Computed values

Na5Co7F24 (space group P-1)
functional: r2SCAN+U
V/N: 12.3 Å³ per atom

rhombohedral Sr2NCl (strontium nitride chloride) (space group R-3m, no. 166)
functional: evGW0
computed energy gap: 3.40 eV

monoclinic Rb2ThBr6 (rubidium thorium bromide) (space group P21/c, no. 14)
functional: r2SCAN+rVV10
computed energy gap: 4.56 eV

Tl2CdSnSe4 (space group I-42m)
functional: r2SCAN+rVV10, under hydrostatic pressure
bulk modulus B under hydrostatic conditions: 31 GPa

SrThSnTe4 (space group I212121)
functional: HSE
computed smallest valence-to-conduction band separation at the same k-point: 1.91 eV

hexagonal intermetallic NaSnBi (space group P63mc, no. 186)
functional: HSE
theoretical density: 5.78 g/cm^3

TlAuI4 (space group C2/c)
functional: HSE
computed energy gap: 1.42 eV

Cs3(OH)3·2H2O (space group Imm2)
functional: HSE
computed smallest valence-to-conduction band separation at the same k-point: 5.46 eV

RbNaPtAs2 (space group Cmcm)
functional: r²SCAN
V/N: 31.8 Å³ per atom

monoclinic Li2V7O9 (lithium vanadium oxide) (space group C2/m, no. 12)
functional: r²SCAN
theoretical density: 5.14 g/cm^3
E_compound − E_competing phases: 3 meV atom⁻¹
cohesion energy: 5.82 eV/atom
total DOS at the Fermi energy: 0.25 per eV per atom

KBiP2O7 (space group P21/c)
functional: r²SCAN
theoretical density: 4.11 g/cm^3
E_compound − E_competing phases: 8 meV atom⁻¹
cohesion energy: 4.95 eV/atom

monoclinic Mg2SiS4 (space group Pc, no. 7)
functional: r²SCAN
computed energy gap: 3.60 eV